Calculated properties

At the HSE level, HfTaSi2C4 in P3m1 shows a calculated band gap of 0.00 eV.